First-principles data

## intermetallic MnCo<sub>2</sub>Ga<sub>4</sub> (P4/mmm, no. 123), B<sub>i</sub><sup>0</sup> center, cell size N<sub>atoms</sub> = 28
r²SCAN+rVV10 results
remark: doubtful: the run may have ended in a false, metastable or unconverged electronic or spin state
spin polarisation near the Fermi level: -1.39 %
net spin moment of the cell: 2.563 μB

## Tl<sub>2</sub>SeI<sub>4</sub>(101) slab (I4/mmm, no. 139), film 5.9 angstroms in thickness
DFT-PBEsol results
electron affinity: 3.91 eV

## HfZr3N4 (P4/mmm), (110) surface, 4.5 Å film
DFT-PBEsol results
surface energy: 1.67 J/m2

## intermetallic Pd<sub>7</sub>Cu<sub>3</sub> (C2/m, no. 12), H<sub>i</sub><sup>0</sup> center, 30-atom cell, Pd-rich growth conditions
SOGGA results
remark: doubtful: it includes the strain energy of another functional's geometry
formation energy: -0.42 eV

## intermetallic Ba<sub>2</sub>SnBi<sub>2</sub> (C2/m, no. 12)
DFT (r2SCAN) results
mean distance from Sn to its 3 nearest neighbours: 2.985 Å

## Pb<sub>5</sub>Sn<sub>2</sub>Se<sub>2</sub>Te<sub>5</sub> (Cm, no. 8), Ga<sub>Sn</sub> center (next to 3 Se and 3 Te), 1-in-6 replacement
hybrid DFT (HSE06) results
calculated widest gap near the Fermi level: 0.591 eV
calculated gap between filled and empty levels: 0.000 eV

## calcium molybdenum oxide CaMo<sub>2</sub>O<sub>6</sub> (C2/m, no. 12)
DFT (r2SCAN) results
remark: doubtful
formation energy: -2.41 eV/atom

## In<sub>7</sub>P<sub>6</sub>Sb (P1, no. 1), Sb<sub>i</sub><sup>0</sup> center, relative to the pure elements, supercell of 28 atoms
DFT-PBEsol results
remark: doubtful
formation energy: 2.89 eV

## CaMgAu4In2 (R-3m)
DFT-PBEsol results
remark: without LO-TO splitting
highest zone-center phonon frequency: 248 cm-1

## intermetallic Mo<sub>3</sub>RuFe<sub>8</sub> (P3m1, no. 156), v<sub>Mo</sub><sup>0</sup> center (next to 12 Fe, 1 Mo and 3 Ru), cell size N<sub>atoms</sub> = 36
DFT-PBEsol results
remark: doubtful: the cells may be in different spin or electronic states, so their differences needn't come from the stated change
spin polarisation near the Fermi level: 3.24 %
net spin moment of the cell: 16.25 μB
largest spin moment on one atom: 1.369 μB

## aragonite calcium carbonate(001) slab (Pnma, no. 62), film 7.9 angstroms in thickness
PET-OMat-S (machine-learned potential) results
surface energy: 0.58 J/m2
experiment: CaCO3 (R-3c): surface energy 0.23 J/m² (experimental)

## lithium tantalum oxide LiTa<sub>3</sub>O<sub>8</sub> (P2<sub>1</sub>/c, no. 14)
DD-RSH-CAM results
calculated band gap: 6.28 eV